Simulation summary

[transition-state theory on rev-vdW-DF2//r2SCAN+rVV10] Si(100) 2×1 with both atoms of every dimer bearing one H, etch step H2O2(g) → H2O (near the surface, with no covalent bond to it) + O (on the site's own Si and its neighbour Si), with the surface's Si-Si (the named bond) parted (the first reaction of H2O2 near the Si-Si dimer bond of (*O)(*Si)(*SiH)SiH; O inserted in one of its back bonds), 1.18 nm² cell (remark: r2SCAN+rVV10 missed its lab check on barriers; another bond may react more easily): log10 of the rate of crossing the barrier in s⁻¹ (from the gas at 1 Torr, per free site, 25 °C) = 0.7, log10 of the rate of crossing the barrier in s⁻¹ (from the gas at 1 Torr, per free site, 250 °C) = 1.3, log10 of the rate of crossing the barrier in s⁻¹ (from the gas at 1 Torr, per free site, 600 °C) = 1.9, log10 of the rate constant of crossing the barrier in s⁻¹ (from the adsorbed state, 25 °C) = 6.6, log10 of the rate constant of crossing the barrier in s⁻¹ (from the adsorbed state, 250 °C) = 9.0, log10 of the rate constant of crossing the barrier in s⁻¹ (from the adsorbed state, 600 °C) = 10.3
[transition-state theory on HSE06-D3(BJ)//r2SCAN+rVV10] amorphous SiO₂ with 4.1 OH/nm², reaction O-Si(nPr)(OMe)2* + H2O → O-Si(nPr)(OH)(OMe)* + MeOH (co-reactant's ligand exchange; following O-H* + Si(nPr)(OMe)3 → O-Si(nPr)(OMe)2* + MeOH; the grafted Si is bonded to one O of the surface), 1.45 nm² cell (remark: r2SCAN+rVV10 missed its lab check on barriers; one patch of a glass that a learned potential made): log10 of the rate of crossing the barrier in s⁻¹ (from the gas at 1 Torr, per free site, 100 °C) = -8.2, log10 of the rate of crossing the barrier in s⁻¹ (from the gas at 1 Torr, per free site, 200 °C) = -6.3, log10 of the rate of crossing the barrier in s⁻¹ (from the gas at 1 Torr, per free site, 300 °C) = -5.0, log10 of the rate of crossing the barrier in s⁻¹ (from the gas at 1 Torr, per free site, 400 °C) = -4.0, log10 of the rate constant of crossing the barrier in s⁻¹ (from the adsorbed state, 100 °C) = -1.2, log10 of the rate constant of crossing the barrier in s⁻¹ (from the adsorbed state, 200 °C) = 1.5